Crystal  Space group  Case  Functional  Remark  Result
MnAgIn₂Te₄  I4̄2m  Fe incorporated on the Mn sublattice, 1 in 4  HSE06 hybrid DFT  -  total spin moment per cell 15.75 μ_B; highest spin magnetic moment among all atomic sites 4.561 μ_B
Ba₃Sc₂WO₉  P3̄m1  neutral O vacancy (next to 2 Sc), 30-atom cell  DFT (PBEsol)  doubtful: the moment doesn't fit the electron count, so bands are partly filled on this k-mesh  total spin moment per cell 1.063 μ_B; highest spin magnetic moment among all atomic sites 0.054 μ_B
zinc-blende MgSe  -  Bi incorporated on the Se sublattice, 1 in 27  PBEsol+SOC  doubtful: the moment doesn't fit the electron count, so bands are partly filled on this k-mesh  total spin moment per cell 0.682 μ_B; highest spin magnetic moment among all atomic sites 0.197 μ_B; maximum on-site orbital magnetic moment (absolute value) 0.161 μ_B
ordered Mg₀.₅Zn₀.₅Se  I4̄2d  Sb incorporated on the Mg sublattice, 1 in 8  DD-RSH-CAM  doubtful  total spin moment per cell 0.499 μ_B; highest spin magnetic moment among all atomic sites 0.230 μ_B
Zn2SiO4  I-42d  Cd substituting for Si, 1 in 4  r2SCAN meta-GGA  -  total spin moment per cell 2 μ_B; highest spin magnetic moment among all atomic sites 0.345 μ_B
Tl₄PbTe₃  I4/mcm  Sb incorporated on the Te sublattice (10-fold site), 16.7% Sb  r2SCAN meta-GGA  doubtful: the moment doesn't fit the electron count, so bands are partly filled on this k-mesh  total spin moment per cell 0.844 μ_B; highest spin magnetic moment among all atomic sites 0.330 μ_B
CuI  -  neutral I vacancy in a sheet, 36-atom cell  optPBE-vdW  doubtful: the moment doesn't fit the electron count, so bands are partly filled on this k-mesh  total spin moment per cell 0.547 μ_B; highest spin magnetic moment among all atomic sites 0.052 μ_B
SiO2  P6322  Mg substituting for Si, 25% Mg  DFT-LDA  -  total spin moment per cell 2 μ_B; highest spin magnetic moment among all atomic sites 0.441 μ_B
ordered In₀.₇₅Ga₀.₂₅As  P3m1  Sn incorporated on the Ga sublattice, 1 in 4  DFT (PBEsol)  doubtful  total spin moment per cell 0.169 μ_B; highest spin magnetic moment among all atomic sites 0.022 μ_B
CdI₂  -  Ag incorporated on the Cd sublattice in a sheet, 1 in 16  DFT (PBEsol)  -  total spin moment per cell 1 μ_B; highest spin magnetic moment among all atomic sites 0.177 μ_B
Ca₂BeN₂  I4/mmm  C incorporated on the N sublattice, 1 in 10  SCAN+rVV10  -  total spin moment per cell 1 μ_B; highest spin magnetic moment among all atomic sites 0.324 μ_B
Zr3TiO8  Fmm2  Y substituting for Zr (4-fold site), 1 in 6  DFT (PBEsol)  doubtful: it relaxed to a cell whose proportions differ from the given one's by over 8%  total spin moment per cell 0.914 μ_B; highest spin magnetic moment among all atomic sites 0.095 μ_B
Te₄O₉  R3̄  Ag incorporated on the Te sublattice (6-fold site), 1 in 8  rev-vdW-DF2  -  total spin moment per cell 0.969 μ_B; highest spin magnetic moment among all atomic sites 0.065 μ_B
Ba₄PtO₆  R3̄c  Fe incorporated on the Pt sublattice, 1 in 4  DFT (PBEsol)  -  total spin moment per cell 4 μ_B; highest spin magnetic moment among all atomic sites 3.083 μ_B
Y₃CuSiSe₇  P6₃  I incorporated on the Se sublattice (site 2 of 3), 1 in 14  r2SCAN+rVV10  doubtful  total spin moment per cell 0.375 μ_B; highest spin magnetic moment among all atomic sites 0.066 μ_B
MgZn2Te3  Cmc21  neutral Zn vacancy (site 1 of 2), 24-atom cell  r2SCAN meta-GGA  doubtful: the moment doesn't fit the electron count, so bands are partly filled on this k-mesh  total spin moment per cell 1.443 μ_B; highest spin magnetic moment among all atomic sites 0.220 μ_B